Computed values

crystal, symmetry, case, theory, result, measured
cubic PtLi2Ge, F-43m, -, r2SCAN meta-GGA, density 8.63 g/cm³; energy above the convex hull of competing phases -35 meV per atom; density of states at the Fermi energy 0.33 per eV per atom, -
cubic CdMgRb2I6, Fm-3m, -, r2SCAN+rVV10, ΔHf -1.2 eV per atom, -
orthorhombic BeLuF5, Pnma, -, HSE06 hybrid DFT, theoretical VBM–CBM gap 9.7 eV, -
monoclinic SnCuAgS3, Cc, -, HSE06 hybrid DFT, theoretical VBM–CBM gap 0.7 eV, -
rhombohedral Cu3Rb3Sb2, R-3m, -, HSE06 hybrid DFT, average volume per atom 32 A^3/atom, -
tetragonal InLiO2, -, -, r2SCAN meta-GGA, DOS effective mass of electrons mde 0.303 mₑ; m*e along the lightest axis 0.298 mₑ; heaviest principal electron mass 0.312 mₑ; CB to CB+1 separation ΔE at the CBM k-point 3.59 eV; hole density-of-states effective mass 5.306 mₑ; minimum eigenvalue of the hole effective-mass tensor 0.889 mₑ, -
orthorhombic HBO2, Pmn21, -, HSE06 hybrid DFT, theoretical VBM–CBM gap 7.9 eV, -
LiTe2, I4/mmm, -, r2SCAN+rVV10, theoretical VBM–CBM gap 0.0 eV, -
orthorhombic MgCu2GeSe4, Pmn21, -, r2SCAN+rVV10, magnetization M 0.0 μB per atom, -
tetragonal BeLiAs, P4/nmm, "gap: HSE06, wavelength: 589, thickness: 500", r2SCAN with independent particles and HSE06's gap, polarization-dependent absorption edge shift 0.31 eV; α at λ = 589 nm 0.06 per μm; photovoltaic efficiency limit for an absorber thickness of 500 nm 5.7 %; IPA optical dielectric constant 8.43, -
rock-salt SrO, Fm-3m, -, r2SCAN with independent particles and HSE06's gap, IPA optical dielectric constant 3.33; Abbe number 36.6; polarization-dependent absorption edge shift 0.00 eV; photovoltaic efficiency limit for an absorber thickness of 500 nm 0.0 %; α at λ = 589 nm 0.00 per μm, electronic permittivity = 3.31 (square of refractive index)
BaMg2S3, Cc, -, HSE06 hybrid DFT, theoretical VBM–CBM gap 3.7 eV, -
RbScS2, R-3m, -, HSE06 hybrid DFT, theoretical VBM–CBM gap 2.8 eV, -
hexagonal Mo3HgSe6, P-6m2, -, HSE06 with spin-orbit coupling, theoretical VBM–CBM gap 0.7 eV, -
tetragonal ZnSe2C2N2, P41212, -, r2SCAN meta-GGA, magnetization M 0.0 μB per atom, -
CsPbF3, R3c, -, r2SCAN+rVV10, mean refractive index change per unit pressure 13.41 10⁻³ per GPa; highest AO figure of merit for longitudinal acoustic waves 9.70 10⁻¹⁵ s³/kg; maximum Brillouin figure of merit n⁷p²/(ρv) 151.9 10⁻⁹ m² s/kg, -